First-principles data

## zinc-blende gallium arsenide, interstitial titanium, charge +1, spin 3/2, about Td symmetry
HSE06 results
combined contribution of all arsenic atoms to the net spin magnetisation: 0.57 electrons
combined contribution of all gallium atoms to the net spin magnetisation: 0.35 electrons
combined contribution of all titanium atoms to the net spin magnetisation: 2.08 electrons